First-principles data

* pyrite-type germanium oxide, at a pressure of 12 GPa: PBE0@PBE calculated band gap 4.12 eV; vs experiment: GeO2 (rutile, P42/mnm) at ambient pressure: band gap = 4.68 eV
* 3R-calcium digermanide: PBE calculated band gap 0.00 eV
* AuCu2AsSe3S (Cm), +1.5% uniaxial strain along [001]: PBE calculated band gap 0.00 eV
* W3Mo5N8 (Cm), [001] axis strained uniaxially by +0.5%: PBE calculated band gap 0.00 eV